First-principles data

HgAg2GeTeS3 [Cm] by r2SCANh -> E_f -0.27 eV/atom
CoFe6Si(112) slab [P4/mmm] by r2SCAN meta-GGA -> work function Φ 4.81 eV
Ba3Fe2WO9 [P63mc] by r2SCAN+U -> E_f -2.59 eV/atom
ScCuSrTe3 [Cmcm] by r2SCAN+rVV10 -> magnetization M 0.00 Bohr magnetons per atom
Ti6Al2C [Fm-3m] by r2SCAN meta-GGA -> median-to-maximum ratio of the plasma frequencies along the three principal axes 1, integrated solar absorptance A_sol of an optically flat surface 46 %, luminous transmittance in daylight (200 nm film) 0.00 %, −ε′/ε″ (555 nm) 0.00, reflectance (555 nm) 48 %, difference in reflectivity between polarization directions at a wavelength of 555 nm 0 points
Zr2Sr3O7 [I4/mmm] by r2SCAN meta-GGA -> electronic contribution to the dielectric constant from r2SCAN 3.99
AgInSnS4 [Imma] by r2SCAN+rVV10 -> magnetization M 0.00 Bohr magnetons per atom
CuSrSbOSe2 [P2_1/m] by r2SCAN+rVV10 -> ρ_calc 5.95 g/cm^3, energy relative to the most stable decomposition products -10 meV atom⁻¹, cohesive energy 4.18 eV/atom
Sc3AsTe3 [I4_132] by HSE06 hybrid DFT -> E_f -1.46 eV/atom
TcTa [Pm-3m] by isotropic Eliashberg theory in r2SCAN -> r2SCAN superconducting transition temperature from isotropic Eliashberg theory 0.0 K
Ge5Te6 [C2/c] by r2SCAN meta-GGA -> calculated bandgap energy 0.08 eV
ZnHf2 [I4/mmm] by isotropic Eliashberg theory in r2SCAN -> superconducting Tc within the isotropic approximation to Eliashberg theory 0.6 K
Zn2MgTe3 [Cc] by r2SCAN+rVV10 -> shear modulus 20 GPa, elastic modulus 52 GPa
In2GeS(110) slab [I-42d] by r2SCAN+rVV10 -> ionisation energy 5.02 eV
zinc-blende GeSi by r2SCAN meta-GGA -> κL along a at 300 K (BTE, r2SCAN) 135.14 W m-1 K-1, lattice thermal conductivity along the b axis at 300 K (BTE, r2SCAN) 135.14 W m-1 K-1, κph ∥ c (300 K, BTE, r2SCAN) 135.14 W m-1 K-1, cutoff MFP giving half of the total lattice thermal conductivity at 300 K by the BTE with the r2SCAN meta-GGA 878.6 nm, direction-averaged phonon thermal conductivity of the isotopically pure crystal at 300 K from the Boltzmann transport equation with r2SCAN 204.19 W m-1 K-1, Γ_4ph/Γ_total of heat-carrying phonons at 300 K (r2SCAN, BTE) 11.7 %
SnGa2O4F2 [Pnma] by HSE06 hybrid DFT -> calculated minimum direct band gap 4.11 eV, calculated band gap in the presence of spin-orbit coupling 4.12 eV, ρ_calc 5.45 g/cm^3, energy relative to the most stable decomposition products 53 meV atom⁻¹
InAlSeS2 [Cmc21] by HSE06 hybrid DFT -> calculated bandgap energy 2.79 eV
GaInTe3 [Cc] by r2SCAN meta-GGA -> average volume per atom 34.7 Å³ per atom
MgLi2H4 [Cmmm] by HSE06 hybrid DFT -> calculated minimum direct band gap 5.06 eV
SnZrS3(001) slab [Pnma] by r2SCAN+rVV10 -> surface formation energy 0.22 J m-2
CuBa2TeO6 [I4/mmm] by r2SCAN+U -> shear modulus 65 GPa, elastic modulus 166 GPa
GaLaTeO6(10-11) slab [P312] by r2SCAN meta-GGA (remark: may be polar) -> surface formation energy 1.28 J m-2
SnCa3Se4(111) slab [P4/mmm] by r2SCAN meta-GGA -> surface formation energy 0.42 J m-2
hcp Zn [P63/mmc], no spin by r2SCAN meta-GGA -> ρ_calc 7.55 g/cm^3, cohesive energy 1.46 eV/atom, N(EF) 0.185 per eV per atom [measured: Zn (hcp, P63/mmc): density 7.1 g/cm³ (298 K), cohesive energy 1.3 eV per atom (298 K)]
BiTeBr [Pmmn] by r2SCAN+rVV10 -> average volume per atom 35.7 Å³ per atom
CaCu2O4 [I41/a] by r2SCAN+rVV10 -> magnetization M 0.00 Bohr magnetons per atom
Sb2TeSe2 [R3m] by strained cells' stresses (r2SCAN+rVV10) -> longitudinal elastic constant supplied to AMSET 62 GPa
Ti3O3N2 [Cmcm] by r2SCAN meta-GGA -> maximum directional lattice thermal conductivity at 300 K from the Boltzmann transport equation with r2SCAN 10.77 W m-1 K-1
TiSn4O10 [P-1] by TASK -> calculated bandgap energy 3.07 eV
Au2Ba [P6/mmm] by r2SCAN meta-GGA -> ω_max(Γ) without LO-TO splitting 104 cm^-1, lowest optic-mode frequency ω_opt,min 42 cm^-1, vibrational frequency of barium moving in phase with its own copies 70.1 cm^-1
MoYO3 [Pnma] by r2SCAN meta-GGA -> calculated minimum direct band gap 1.50 eV
Cr3NaO8 [C2/m] by r2SCAN+U -> bulk modulus B 45 GPa